DFT results

GaMe3 adsorbed on bare Si0.5Ge0.5(100), with buckled dimers (p(2×2)), coverage 0.82 per nm², reacted: split into GaC2H6 (on Ge) and CH3 (on Si), 1 Ga-C bond opened | RPBE-D3//r2SCAN+rVV10 (remark: the same calculation in r2SCAN+rVV10 missed its lab check; one random arrangement of the alloy) | energy change on reactive adsorption of the gas-phase molecule (negative if exothermic): -2.13 eV
MeSO3H adsorbed on dried amorphous SiO2, with strained, exposed Si and 1.4 free OH per nm², coverage 0.69 per nm², reacted: split into CH3SO3 (on Si) and H (on O), 1 O-H bond opened | r2SCAN+rVV10 (remark: this method missed its lab check; one small patch, and a learned potential made the glass; the surface is metastable, as it has a lower form; other products may be lower) | energy change on reactive adsorption of the gas-phase molecule (negative if exothermic): -3.11 eV
O$_3$ on TiN(111) terminated by a complete O layer in the following N positions, with H on one third of the O, coverage 1.08 per nm², reacted: split into O (on Ti) and O2 (on Ti), 1 O-O bond opened | rev-vdW-DF2 (remark: not checked against measurements; an idealized termination; other products may be lower) | energy change on reactive adsorption of the gas-phase molecule (negative if exothermic): -6.71 eV
CO2 adsorbed on hydroxylated wurtzite ZnO(10-10), with 3.0 terminal OH, 3.0 bridging OH and 3.0 H2O per nm², coverage 0.75 per nm², reacted: CHO3 (with OH from the surface, on Zn) | RPBE-D3//r2SCAN+rVV10 (remark: not checked against measurements; other products may be lower) | energy change on reactive adsorption of the gas-phase molecule (negative if exothermic): -0.17 eV
H$_2$S adsorbed on fluorinated bixbyite In$_2$O$_3$(111) with 3.4 bridging F per nm², coverage 0.56 per nm², reacted: split into SH (on In) and H (on O), 1 S-H bond opened | HSE06-D3//r2SCAN+rVV10 (remark: not checked against measurements; other products may be lower) | energy change on reactive adsorption of the gas-phase molecule (negative if exothermic): -1.18 eV
HBr adsorbed on bare β-Si3N4(0001), coverage 0.67 per nm², reacted: split into Br (on Si) and H (on N), 1 Br-H bond opened | r2SCAN+rVV10 (remark: not checked against measurements; the surface is metastable, as it has a lower form; other products may be lower) | energy change on reactive adsorption of the gas-phase molecule (negative if exothermic): -3.55 eV
MoOCl$_4$ on the bare rhodium (111) surface, coverage 1.01 per nm², reacted: split into MoOCl2 (on Rh) and 2 × Cl (on Rh), 2 Mo-Cl bonds opened | rev-vdW-DF2 (remark: the same calculation in r2SCAN+rVV10 missed its lab check; other products may be lower) | energy change on reactive adsorption of the gas-phase molecule (negative if exothermic): -4.27 eV
H$_2$O$_2$ on the bare iridium (111) surface, coverage 0.98 per nm², reacted: split into OH2 (on Ir) and O (on Ir), 1 O-O and 1 O-H bonds opened and 1 O-H bond formed | r2SCAN+rVV10 (remark: this method missed its lab check; other products may be lower) | energy change on reactive adsorption of the gas-phase molecule (negative if exothermic): -3.60 eV
SiH2(NEt2)2 adsorbed on bare Mo(110), coverage 0.65 per nm², reacted: split into SiC8H21N2 (on Mo) and H (on Mo), 1 C-H bond opened | rev-vdW-DF2 (remark: the same calculation in r2SCAN+rVV10 missed its lab check; other products may be lower) | energy change on reactive adsorption of the gas-phase molecule (negative if exothermic): -3.59 eV
pyridine adsorbed on Si(100)-(2×1), with one F on each dimer atom, coverage 0.85 per nm², reacted: its N on 1 Si, 1 of its C on 1 Si, inserted into a surface bond, and in the surface 1 Si-Si bond opened | RPBE-D3//r2SCAN+rVV10 (remark: not checked against measurements; other products may be lower) | energy change on reactive adsorption of the gas-phase molecule (negative if exothermic): -0.25 eV
H2Se adsorbed on hydroxylated monoclinic HfO2(-111), with 2.3 terminal OH and 2.3 bridging OH per nm², coverage 0.76 per nm², reacted: split into SeH (on Hf) and H (on O), 1 Se-H bond opened | HSE06-D3//r2SCAN+rVV10 (remark: not checked against measurements; other products may be lower) | energy change on reactive adsorption of the gas-phase molecule (negative if exothermic): -1.31 eV
HF on the bare (11$\bar{2}$0) face of 4H-SiC, coverage 0.93 per nm², reacted: split into F (on Si) and H (on C), 1 F-H bond opened | r2SCAN+rVV10 (remark: this method missed its lab check) | energy change on reactive adsorption of the gas-phase molecule (negative if exothermic): -3.94 eV